1. Al₂PAs [Cm, #8]: DFT-PBE longitudinal speed of sound in a polycrystal 6.653 km/s, transverse speed of sound in a polycrystal 3.804 km/s, elastic Debye temperature 448.1 K
2. SrTe2 [Pa-3]: PET-OMat-S+D3(BJ) (machine-learned potential) longitudinal speed of sound in a polycrystal 2.573 km/s, transverse speed of sound in a polycrystal 0.940 km/s, elastic Debye temperature 93.13 K